First-principles data

| crystal | case | method | remark | E_A (Arrhenius) for volatile product desorption at 250 °C [eV] | log10[k_des(product) (s⁻¹)] at 250 °C |
|---|---|---|---|---|---|
| methylated amorphous SiO2 with 2.8 Si-CH3/nm² and 1.4 OH/nm² (model of SiOCH) | reaction O-H* + HfCl4 → O-HfCl3* + HCl, 1.45 nm² supercell, gas pressure 10 Pa | transition-state theory on optB88-vdW//r2SCAN+rVV10 | not checked against measurements; one patch of a glass that a learned potential made; the slab may have a lower form | 0.28 | 11.3 |